Relaxed structures from a DFT study of W on Pt's site at the 1/2⟨110⟩ 60° dislocation in Pt (Fm-3m)

They can include metastable forms and reference structures, such as a clean host or a free molecule. Learned potentials proposed many of the starting structures, and made any amorphous part.

The defect in the dipole's cell (Pt629W), relaxed in PBEsol with the first 432 atoms held:
630
Lattice="42.2779 0 -0.6929 1.1936 27.1104 0.6847 0 0 8.3149" pbc="T T T"
Pt 24.826 0.915 -0.37
Pt 29.762 0.766 -0.285
Pt 19.886 1.14 -0.294
Pt 26.504 3.087 -0.287
Pt 14.929 1.365 -0.198
Pt 28.166 5.28 -0.194
Pt 23.306 5.441 -0.23
Pt 25.012 7.633 -0.173
Pt 31.406 2.979 -0.138
Pt 41.211 3.319 -0.053
Pt 34.724 0.798 -0.013
Pt 39.685 1.034 0.012
Pt 36.293 3.096 -0.031
Pt 23.578 12.271 -0.046
Pt 20.491 14.74 0.061
Pt 22.11 16.962 0.119
Pt 6.497 8.136 0.16
Pt 23.827 19.183 0.162
Pt 19.104 19.406 0.208
Pt 25.807 21.382 0.175
Pt 20.867 21.591 0.25
Pt 27.601 23.53 0.167
Pt 29.29 25.69 0.233
Pt 3.283 10.302 0.276
Pt 22.611 23.738 0.27
Pt 24.325 25.874 0.278
Pt 1.832 7.935 0.397
Pt 19.376 26.111 0.375
Pt 3.902 3.552 0.641
Pt 0.425 5.613 0.55
Pt 34.325 25.638 0.584
Pt 2.385 1.282 0.67
Pt 5.384 5.79 0.67
Pt 7.409 1.505 0.841
Pt 42.799 23.824 0.782
Pt 39.347 25.862 0.753
Pt 27.291 0.828 1.023
Pt 22.359 1.022 1.047
Pt 17.409 1.259 1.143
Pt 24.053 3.176 1.091
Pt 12.444 1.446 1.191
Pt 28.954 3.017 1.151
Pt 19.124 3.394 1.151
Pt 9.064 3.68 1.159
Pt 25.738 5.352 1.16
Pt 20.866 5.542 1.173
Pt 15.929 5.752 1.247
Pt 22.625 7.728 1.214
Pt 32.248 0.738 1.261
Pt 33.849 3.011 1.324
Pt 14.135 3.605 1.255
Pt 10.762 5.854 1.346
Pt 17.899 7.949 1.26
Pt 13.284 8.148 1.343
Pt 24.306 9.941 1.27
Pt 19.616 10.17 1.302
Pt 37.2 0.908 1.405
Pt 42.171 1.156 1.377
Pt 38.747 3.204 1.353
Pt 8.763 8.133 1.436
Pt 14.958 10.408 1.369
Pt 21.236 12.392 1.36
Pt 16.558 12.638 1.411
Pt 22.828 14.614 1.423
Pt 2.049 26.11 1.411
Pt 7.009 26.345 1.436
Pt 10.299 10.499 1.458
Pt 11.866 12.784 1.473
Pt 18.149 14.861 1.467
Pt 13.451 15.044 1.499
Pt 8.742 15.061 1.545
Pt 19.773 17.083 1.526
Pt 15.062 17.283 1.539
Pt 10.327 17.362 1.539
Pt 7.154 19.589 1.536
Pt 3.893 21.74 1.505
Pt 8.726 21.892 1.52
Pt 5.439 24.047 1.453
Pt 5.625 10.413 1.583
Pt 7.17 12.741 1.56
Pt 4.032 14.919 1.631
Pt 5.595 17.263 1.58
Pt 21.477 19.298 1.577
Pt 2.381 19.417 1.591
Pt 16.719 19.502 1.596
Pt 11.931 19.631 1.558
Pt 23.322 21.483 1.603
Pt 13.566 21.857 1.617
Pt 25.098 23.625 1.606
Pt 10.327 24.161 1.561
Pt 26.805 25.769 1.621
Pt 4.186 8.041 1.68
Pt 18.426 21.693 1.653
Pt 20.14 23.853 1.695
Pt 15.229 24.049 1.711
Pt 31.791 25.648 1.723
Pt 21.849 25.993 1.715
Pt 11.971 26.372 1.709
Pt 16.908 26.219 1.792
Pt 2.878 5.714 1.933
Pt 1.406 3.435 2.005
Pt 4.893 1.414 2.082
Pt 36.84 25.73 2.113
Pt 41.839 25.987 2.124
Pt 6.46 3.672 2.175
Pt 24.826 0.915 2.402
Pt 29.762 0.766 2.487
Pt 19.886 1.14 2.478
Pt 9.943 1.492 2.474
Pt 26.504 3.087 2.484
Pt 21.594 3.28 2.498
Pt 23.306 5.441 2.541
Pt 14.929 1.365 2.573
Pt 31.406 2.979 2.634
Pt 16.637 3.508 2.587
Pt 28.166 5.28 2.577
Pt 18.411 5.65 2.59
Pt 8.079 5.824 2.644
Pt 25.012 7.633 2.599
Pt 20.252 7.835 2.617
Pt 36.293 3.096 2.741
Pt 41.211 3.319 2.719
Pt 11.615 3.668 2.662
Pt 13.394 5.828 2.683
Pt 15.576 8.061 2.684
Pt 21.955 10.049 2.667
Pt 17.285 10.295 2.717
Pt 23.578 12.271 2.726
Pt 34.724 0.798 2.759
Pt 39.685 1.034 2.783
Pt 11.017 8.177 2.773
Pt 12.629 10.482 2.798
Pt 18.898 12.518 2.77
Pt 14.214 12.732 2.826
Pt 20.491 14.74 2.833
Pt 2.986 23.939 2.84
Pt 4.534 26.236 2.789
Pt 6.497 8.136 2.932
Pt 7.97 10.47 2.898
Pt 9.519 12.784 2.899
Pt 15.803 14.967 2.87
Pt 11.096 15.078 2.904
Pt 22.11 16.962 2.891
Pt 17.423 17.193 2.923
Pt 7.96 17.331 2.938
Pt 12.695 17.344 2.923
Pt 23.827 19.183 2.934
Pt 4.767 19.512 2.939
Pt 9.541 19.634 2.925
Pt 25.807 21.382 2.947
Pt 1.466 21.637 2.916
Pt 6.312 21.83 2.886
Pt 11.142 21.902 2.95
Pt 27.601 23.53 2.939
Pt 7.883 24.131 2.87
Pt 9.486 26.403 2.935
Pt 3.283 10.302 3.048
Pt 4.817 12.664 3.001
Pt 6.387 15.004 2.968
Pt 3.231 17.173 3.01
Pt 19.104 19.406 2.98
Pt 14.325 19.58 2.967
Pt 20.867 21.591 3.021
Pt 15.994 21.783 3.035
Pt 22.611 23.738 3.042
Pt 12.779 24.121 3.044
Pt 29.29 25.69 3.004
Pt 24.325 25.874 3.05
Pt 17.681 23.958 3.103
Pt 19.376 26.111 3.147
Pt 1.832 7.935 3.169
Pt 14.443 26.308 3.173
Pt 0.425 5.613 3.322
Pt 2.385 1.282 3.441
Pt 3.902 3.552 3.412
Pt 5.385 5.79 3.442
Pt 34.325 25.638 3.356
Pt 39.347 25.862 3.524
Pt 7.409 1.505 3.613
Pt 42.799 23.824 3.553
Pt 27.291 0.828 3.794
Pt 22.359 1.022 3.818
Pt 17.409 1.259 3.915
Pt 28.954 3.017 3.923
Pt 24.053 3.176 3.863
Pt 19.124 3.394 3.923
Pt 9.064 3.68 3.931
Pt 25.738 5.352 3.931
Pt 20.866 5.543 3.944
Pt 32.248 0.738 4.032
Pt 12.444 1.446 3.963
Pt 14.135 3.605 4.027
Pt 15.929 5.752 4.018
Pt 22.625 7.728 3.986
Pt 17.9 7.949 4.032
Pt 24.306 9.941 4.042
Pt 42.171 1.156 4.149
Pt 33.849 3.011 4.096
Pt 38.747 3.204 4.125
Pt 10.763 5.854 4.118
Pt 13.284 8.148 4.114
Pt 19.616 10.17 4.074
Pt 14.958 10.408 4.14
Pt 21.236 12.392 4.132
Pt 37.2 0.908 4.177
Pt 8.763 8.133 4.208
Pt 10.299 10.499 4.23
Pt 16.558 12.638 4.183
Pt 11.866 12.784 4.245
Pt 22.828 14.614 4.195
Pt 18.149 14.861 4.239
Pt 5.439 24.047 4.225
Pt 2.049 26.11 4.182
Pt 7.009 26.345 4.208
Pt 7.17 12.741 4.331
Pt 13.451 15.044 4.271
Pt 8.742 15.061 4.316
Pt 19.773 17.083 4.298
Pt 15.062 17.283 4.311
Pt 10.327 17.362 4.311
Pt 21.477 19.298 4.349
Pt 7.153 19.589 4.308
Pt 11.931 19.631 4.33
Pt 3.893 21.74 4.277
Pt 8.726 21.892 4.292
Pt 10.327 24.161 4.332
Pt 5.625 10.413 4.355
Pt 4.032 14.919 4.403
Pt 5.595 17.263 4.352
Pt 2.381 19.417 4.362
Pt 16.719 19.502 4.367
Pt 23.322 21.483 4.375
Pt 18.426 21.693 4.425
Pt 13.566 21.857 4.389
Pt 25.097 23.625 4.377
Pt 26.805 25.769 4.392
Pt 4.186 8.041 4.452
Pt 20.14 23.853 4.467
Pt 15.229 24.049 4.482
Pt 31.791 25.648 4.495
Pt 21.849 25.992 4.487
Pt 11.971 26.372 4.48
Pt 16.908 26.219 4.564
Pt 2.878 5.714 4.705
Pt 1.406 3.435 4.777
Pt 4.894 1.414 4.854
Pt 6.46 3.672 4.947
Pt 36.84 25.729 4.884
Pt 41.839 25.987 4.895
Pt 24.826 0.915 5.174
Pt 19.886 1.14 5.25
Pt 9.943 1.492 5.246
Pt 29.762 0.766 5.259
Pt 14.929 1.365 5.345
Pt 26.504 3.087 5.256
Pt 21.594 3.28 5.27
Pt 28.166 5.28 5.349
Pt 23.306 5.441 5.313
Pt 31.406 2.979 5.406
Pt 16.638 3.508 5.359
Pt 11.615 3.668 5.433
Pt 18.412 5.65 5.362
Pt 8.079 5.824 5.416
Pt 25.012 7.633 5.37
Pt 20.252 7.835 5.389
Pt 21.955 10.049 5.439
Pt 34.724 0.798 5.53
Pt 36.293 3.096 5.513
Pt 41.211 3.319 5.491
Pt 13.394 5.828 5.455
Pt 15.576 8.061 5.456
Pt 11.017 8.177 5.545
Pt 17.285 10.295 5.489
Pt 23.578 12.271 5.498
Pt 18.898 12.518 5.542
Pt 39.685 1.034 5.555
Pt 12.629 10.482 5.569
Pt 14.214 12.732 5.597
Pt 20.491 14.74 5.604
Pt 15.803 14.967 5.641
Pt 2.986 23.939 5.612
Pt 7.883 24.131 5.642
Pt 4.534 26.236 5.56
Pt 6.497 8.136 5.703
Pt 7.97 10.47 5.67
Pt 9.519 12.784 5.67
Pt 6.387 15.004 5.739
Pt 11.096 15.078 5.675
Pt 22.11 16.962 5.663
Pt 17.423 17.193 5.695
Pt 7.96 17.331 5.71
Pt 12.695 17.344 5.695
Pt 23.827 19.183 5.705
Pt 4.767 19.512 5.711
Pt 9.541 19.634 5.697
Pt 14.325 19.58 5.739
Pt 25.806 21.382 5.718
Pt 1.465 21.637 5.688
Pt 6.312 21.83 5.658
Pt 11.142 21.902 5.722
Pt 27.6 23.529 5.711
Pt 9.486 26.403 5.706
Pt 3.283 10.302 5.819
Pt 4.817 12.664 5.772
Pt 3.231 17.173 5.782
Pt 19.104 19.406 5.751
Pt 20.867 21.591 5.793
Pt 15.994 21.783 5.807
Pt 22.61 23.738 5.813
Pt 12.779 24.121 5.815
Pt 29.29 25.69 5.776
Pt 24.325 25.874 5.822
Pt 1.832 7.935 5.94
Pt 17.68 23.958 5.875
Pt 19.376 26.111 5.919
Pt 14.443 26.308 5.944
Pt 0.425 5.613 6.093
Pt 34.325 25.638 6.127
Pt 2.385 1.282 6.213
Pt 3.902 3.552 6.184
Pt 5.385 5.79 6.213
Pt 42.799 23.824 6.325
Pt 39.347 25.862 6.296
Pt 7.409 1.505 6.384
Pt 27.291 0.828 6.566
Pt 22.359 1.022 6.59
Pt 24.053 3.176 6.634
Pt 17.409 1.259 6.687
Pt 12.444 1.446 6.735
Pt 28.954 3.017 6.695
Pt 19.124 3.394 6.695
Pt 9.064 3.68 6.702
Pt 25.738 5.352 6.703
Pt 20.866 5.543 6.716
Pt 32.248 0.738 6.804
Pt 14.135 3.605 6.798
Pt 15.929 5.752 6.79
Pt 22.625 7.728 6.758
Pt 17.9 7.949 6.803
Pt 24.306 9.941 6.814
Pt 19.616 10.17 6.846
Pt 37.2 0.908 6.948
Pt 42.171 1.156 6.921
Pt 33.849 3.011 6.867
Pt 38.747 3.204 6.897
Pt 10.762 5.854 6.889
Pt 13.284 8.148 6.886
Pt 14.958 10.408 6.912
Pt 21.236 12.392 6.904
Pt 8.763 8.133 6.98
Pt 10.299 10.499 7.002
Pt 16.558 12.638 6.954
Pt 11.866 12.784 7.017
Pt 22.828 14.614 6.966
Pt 18.149 14.861 7.011
Pt 13.451 15.044 7.042
Pt 3.893 21.74 7.048
Pt 5.439 24.047 6.996
Pt 2.049 26.11 6.954
Pt 7.009 26.345 6.979
Pt 5.625 10.413 7.126
Pt 7.17 12.741 7.103
Pt 8.742 15.061 7.088
Pt 19.773 17.083 7.07
Pt 5.595 17.263 7.123
Pt 15.062 17.283 7.083
Pt 10.327 17.362 7.083
Pt 21.477 19.298 7.12
Pt 2.381 19.417 7.134
Pt 16.719 19.502 7.139
Pt 7.153 19.589 7.08
Pt 11.931 19.631 7.101
Pt 23.322 21.483 7.147
Pt 8.726 21.892 7.063
Pt 25.097 23.625 7.149
Pt 10.327 24.161 7.104
Pt 4.186 8.041 7.224
Pt 4.032 14.919 7.174
Pt 18.426 21.693 7.196
Pt 13.566 21.857 7.16
Pt 20.14 23.853 7.239
Pt 26.805 25.769 7.164
Pt 15.229 24.049 7.254
Pt 31.791 25.648 7.266
Pt 21.849 25.992 7.259
Pt 16.908 26.219 7.336
Pt 11.971 26.372 7.252
Pt 1.406 3.435 7.549
Pt 2.878 5.714 7.477
Pt 4.893 1.414 7.625
Pt 6.46 3.672 7.718
Pt 36.84 25.729 7.656
Pt 41.839 25.987 7.667
Pt 9.943 1.492 8.018
Pt 21.594 3.28 8.042
Pt 16.637 3.508 8.131
Pt 18.411 5.65 8.134
Pt 11.615 3.668 8.205
Pt 8.079 5.824 8.187
Pt 13.393 5.828 8.227
Pt 20.252 7.835 8.16
Pt 15.576 8.061 8.227
Pt 21.955 10.049 8.211
Pt 11.017 8.177 8.317
Pt 17.285 10.295 8.261
Pt 12.629 10.482 8.341
Pt 18.898 12.518 8.314
Pt 4.533 26.236 8.332
Pt 7.97 10.47 8.442
Pt 14.214 12.732 8.369
Pt 9.519 12.784 8.442
Pt 15.803 14.967 8.413
Pt 11.096 15.078 8.447
Pt 6.312 21.83 8.429
Pt 2.986 23.939 8.384
Pt 7.883 24.131 8.414
Pt 4.817 12.664 8.544
Pt 6.387 15.004 8.511
Pt 17.423 17.193 8.467
Pt 7.96 17.331 8.482
Pt 12.695 17.344 8.467
Pt 4.767 19.512 8.483
Pt 9.541 19.634 8.468
Pt 14.325 19.58 8.511
Pt 1.465 21.637 8.46
Pt 11.142 21.902 8.493
Pt 9.485 26.403 8.478
Pt 3.231 17.173 8.554
Pt 15.994 21.783 8.578
Pt 17.68 23.958 8.647
Pt 12.779 24.121 8.587
Pt 14.443 26.308 8.716
Pt 40.858 10.074 -0.261
Pt 42.401 12.442 -0.333
Pt 39.253 14.579 -0.255
Pt 39.348 7.723 -0.168
Pt 36.135 9.898 -0.157
Pt 37.717 12.211 -0.206
Pt 33.006 5.255 -0.097
Pt 37.837 5.404 -0.082
Pt 29.796 7.502 -0.135
Pt 34.577 7.568 -0.114
Pt 31.405 9.785 -0.116
Pt 26.67 9.854 -0.117
Pt 28.283 12.096 -0.077
Pt 33.009 12.131 -0.123
Pt 29.866 14.361 -0.053
W 34.552 14.411 -0.134
Pt 25.168 14.496 0.011
Pt 31.412 16.654 -0.04
Pt 32.96 18.99 -0.023
Pt 26.766 16.726 0.051
Pt 28.44 18.987 0.076
Pt 30.989 21.286 0.074
Pt 32.676 23.461 0.271
Pt 36.346 21.345 0.759
Pt 37.828 23.591 0.783
Pt 41.307 21.53 0.871
Pt 39.895 19.207 1.022
Pt 40.055 12.329 1.123
Pt 41.607 14.701 1.062
Pt 38.435 16.836 1.144
Pt 30.592 5.237 1.246
Pt 27.405 7.557 1.228
Pt 41.733 7.829 1.163
Pt 38.499 9.965 1.189
Pt 35.339 12.182 1.214
Pt 36.882 14.469 1.184
Pt 35.418 5.316 1.307
Pt 40.267 5.506 1.277
Pt 32.192 7.515 1.268
Pt 36.962 7.634 1.255
Pt 29.038 9.795 1.271
Pt 33.774 9.834 1.254
Pt 30.639 12.07 1.289
Pt 25.926 12.167 1.323
Pt 32.237 14.36 1.27
Pt 33.767 16.634 1.272
Pt 35.229 18.991 1.253
Pt 27.512 14.404 1.367
Pt 29.093 16.656 1.396
Pt 30.705 18.966 1.418
Pt 24.439 16.839 1.475
Pt 26.149 19.072 1.507
Pt 28.348 21.309 1.507
Pt 30.122 23.471 1.532
Pt 33.656 21.312 1.566
Pt 0.936 10.184 1.744
Pt 2.469 12.556 1.679
Pt 0.866 17.07 1.683
Pt 35.274 23.469 2.023
Pt 40.326 23.709 2.187
Pt 42.272 19.314 2.337
Pt 38.856 21.429 2.259
Pt 42.402 12.442 2.439
Pt 40.789 16.957 2.449
Pt 40.859 10.073 2.512
Pt 39.266 14.586 2.522
Pt 37.541 19.104 2.506
Pt 29.801 7.509 2.636
Pt 39.349 7.722 2.604
Pt 36.136 9.879 2.619
Pt 37.696 12.225 2.568
Pt 34.562 14.401 2.597
Pt 36.108 16.739 2.619
Pt 33.006 5.253 2.673
Pt 37.839 5.397 2.687
Pt 34.579 7.558 2.657
Pt 31.404 9.78 2.655
Pt 26.668 9.853 2.654
Pt 28.277 12.096 2.695
Pt 32.982 12.076 2.659
Pt 29.856 14.355 2.722
Pt 31.431 16.635 2.727
Pt 25.163 14.496 2.78
Pt 26.765 16.728 2.823
Pt 28.437 18.989 2.848
Pt 32.956 19.003 2.752
Pt 30.98 21.287 2.846
Pt 32.674 23.461 3.043
Pt 1.684 14.816 3.073
Pt 36.356 21.353 3.53
Pt 41.307 21.53 3.642
Pt 37.835 23.592 3.553
Pt 41.63 14.704 3.834
Pt 39.897 19.207 3.794
Pt 41.733 7.828 3.934
Pt 40.052 12.33 3.891
Pt 38.45 16.841 3.916
Pt 30.591 5.238 4.016
Pt 40.266 5.505 4.049
Pt 32.192 7.508 4.041
Pt 27.406 7.557 3.999
Pt 36.968 7.611 4.027
Pt 29.034 9.794 4.043
Pt 33.773 9.809 4.028
Pt 38.496 9.966 3.958
Pt 35.338 12.148 4.003
Pt 36.901 14.483 3.974
Pt 35.222 19.015 4.027
Pt 35.416 5.31 4.08
Pt 30.625 12.063 4.062
Pt 25.923 12.164 4.096
Pt 27.491 14.406 4.139
Pt 32.214 14.353 4.06
Pt 33.761 16.667 4.06
Pt 29.096 16.653 4.163
Pt 24.439 16.838 4.247
Pt 30.7 18.962 4.186
Pt 26.148 19.072 4.279
Pt 28.347 21.309 4.28
Pt 33.677 21.33 4.337
Pt 30.121 23.471 4.305
Pt 0.936 10.184 4.515
Pt 2.469 12.557 4.451
Pt 0.87 17.073 4.455
Pt 35.285 23.476 4.796
Pt 38.854 21.428 5.033
Pt 40.326 23.708 4.96
Pt 42.272 19.313 5.11
Pt 42.401 12.441 5.21
Pt 40.791 16.955 5.222
Pt 40.859 10.072 5.28
Pt 37.693 12.228 5.341
Pt 39.263 14.584 5.284
Pt 37.54 19.102 5.277
Pt 33.006 5.253 5.447
Pt 29.801 7.509 5.409
Pt 34.579 7.559 5.431
Pt 39.349 7.722 5.376
Pt 31.404 9.78 5.428
Pt 26.669 9.853 5.427
Pt 36.136 9.881 5.384
Pt 32.98 12.077 5.413
Pt 34.549 14.408 5.446
Pt 36.108 16.738 5.371
Pt 37.839 5.398 5.463
Pt 28.277 12.097 5.467
Pt 29.855 14.357 5.484
Pt 31.431 16.641 5.502
Pt 32.952 19.018 5.519
Pt 25.163 14.496 5.557
Pt 26.765 16.727 5.595
Pt 28.438 18.988 5.619
Pt 30.987 21.289 5.615
Pt 32.677 23.46 5.815
Pt 1.685 14.815 5.851
Pt 36.347 21.341 6.306
Pt 37.83 23.59 6.325
Pt 41.307 21.529 6.413
Pt 41.608 14.701 6.606
Pt 39.893 19.205 6.566
Pt 41.733 7.829 6.707
Pt 38.5 9.965 6.725
Pt 40.054 12.329 6.658
Pt 38.436 16.833 6.691
Pt 30.591 5.237 6.788
Pt 40.267 5.506 6.821
Pt 32.191 7.515 6.814
Pt 27.405 7.557 6.77
Pt 36.962 7.635 6.799
Pt 29.038 9.795 6.816
Pt 33.773 9.833 6.802
Pt 30.639 12.07 6.835
Pt 35.333 12.188 6.794
Pt 36.878 14.474 6.763
Pt 33.764 16.636 6.843
Pt 35.227 18.983 6.798
Pt 35.418 5.317 6.852
Pt 25.927 12.167 6.868
Pt 27.513 14.404 6.911
Pt 32.233 14.365 6.85
Pt 29.093 16.656 6.932
Pt 24.439 16.839 7.019
Pt 30.704 18.969 6.957
Pt 26.149 19.072 7.051
Pt 28.348 21.308 7.052
Pt 33.661 21.31 7.109
Pt 30.122 23.471 7.077
Pt 2.469 12.556 7.223
Pt 0.867 17.069 7.228
Pt 0.936 10.184 7.287
Pt 35.276 23.468 7.567
Pt 40.328 23.711 7.731
Pt 38.86 21.438 7.802
Pt 42.271 19.313 7.881
Pt 40.785 16.955 7.993
Pt 37.543 19.104 8.05
Pt 36.085 16.685 8.154
Pt 1.679 14.815 8.619
